## AgGaSe2 [P3m1]
RPA@r2SCAN results
formation energy: -0.39 eV per atom
experimental value: AgGaSe2 (I-42d): formation enthalpy -239.4 kJ/mol (298 K, EMF)

## Cd2Pb4I11Br [Pm]
DFT-LDA results
remark: doubtful: it includes the strain energy of another functional's geometry
formation energy: -0.89 eV per atom

## GaAl6N4As3 [R3m]
vdW-DF-C09 results
remark: doubtful: it includes the strain energy of another functional's geometry
formation energy: -0.67 eV per atom

## SrCaCoMoO6 [P4/n]
DFT (PBEsol) results
formation energy: -2.32 eV per atom

## V2Fe [I4/mmm]
PET-OMat-S (machine-learned potential) results
formation energy: -0.15 eV per atom

## GeSn10C3 [R3m]
SOGGA results
remark: doubtful: it includes the strain energy of another functional's geometry
formation energy: 0.49 eV per atom

## Bi2Te3 [Fdd2]
MS0 results
remark: doubtful: it includes the strain energy of another functional's geometry
formation energy: -0.08 eV per atom
experimental value: Bi2Te3 (hexagonal, R-3m): formation enthalpy -78.7 kJ/mol (298 K)

## LaAg4Al3 [R-3m]
DFT (PBEsol) results
formation energy: -0.22 eV per atom

## Sr2SnS3 [C2/m]
SevenNet-l3i5 (machine-learned potential) results
formation energy: -1.53 eV per atom

## Pb5HgSe3Te3 [P3m1]
HSE06 hybrid DFT results
formation energy: -0.43 eV per atom

## Pb5ZnSTe5 [P3m1]
r2SCAN-L results
formation energy: -0.37 eV per atom

## ordered Mg0.75Hg0.25S [Pmm2]
HSE06 hybrid DFT results
formation energy: -1.21 eV per atom